Calculations on [Ni(NO3)(H2O)5]⁺(aq) (octahedral, triplet, ligand bound by 1 O; ligand, in any protonation state: nitrate) with ωB97M-V/SMD//B3LYP-D4 with no outer waters yield a Ni–O(ligand) WBI of 0.17, a lowest Ni–H2O bond order (Wiberg) of 0.16 and a largest Wiberg index between nickel and any aqua ligand of 0.17.